| compound | space group | case | theory | calculated direct gap E_g,dir [eV] |
|---|---|---|---|---|
| sinoite (Si2N2O) | - | uniaxial strain ε = +2% along [001] | PBE+D3(BJ) | 4.896 |
| LaYAl2O6 | R32 | +2.4% biaxial strain in the (0001) plane | HSE06@PBE | 6.788 |